DFT results

When tetragonal AlGa2P2As (I4/mmm) is calculated with r²SCAN, the formation energy is -0.11 eV per atom.

When Hg3Zn3SSe5 (P3m1) (+2.4% biaxial strain in the (0001) plane) is calculated with GAM, the calculated band gap is 0.00 eV.

We ran HSE on trigonal Hg5MgSeTe5 (P3m1) and found that its calculated smallest direct gap is 0.204 eV.

When trigonal ZrYSbO6 (P-31c) is calculated with MACE-MPA-0 (machine-learned potential), the transverse speed of sound in a polycrystal is 3.452 km/s and the elastic Debye temperature is 479.0 K.